First-principles data

crystal & system & method & remark & formation energy referenced to gas-phase BH3 and H2 [eV] & coverage-induced change in adsorption energy from the clean surface (positive if weaker) [eV] \\
\hline
boron adatom on oxygen-precovered molybdenum (110) (8.0 × 10¹⁴ O atoms/cm²) & 1.12 nm² cell & rev-vdW-DF2 & this method missed its lab check on clean surfaces & -0.71 & 0.26 \\